1. Nb3TiB4 (Pmm2, no. 25): r2SCAN meta-GGA average volume per atom 11.2 A^3/atom